r2SCAN+rVV10 shifted to the HSE06 gap predicts that Cs3DyLa2S6 (C2/m, monoclinic) has a n(589 nm, E ⊥ ab) of 2.19, a refractive index at 589 nm for light polarized along b of 2.28 and a refractive index along the a axis at 589 nm of 2.28.
r2SCAN+U+rVV10 shifted to the HSE06 gap predicts that CdI2-type titanium dichloride has a refractive index at 589 nm (E ⊥ c) of 2.03 and an index of refraction along c at a wavelength of 589 nm of 1.84.
r2SCAN+rVV10 shifted to the HSE06 gap gives CuGaICl3 (P1) a n(589 nm) at 37° from c of 1.89, a refractive index for 589 nm light polarised at an angle of 23° to the a-axis of 1.91 and a n (λ = 589 nm, E at 54° to b) of 2.01.
r2SCAN+U shifted to the HSE06 gap gives CoTiO3 (R-3) a refractive index at 589 nm (E ⊥ c) of 2.42 and an index of refraction along c at a wavelength of 589 nm of 2.27.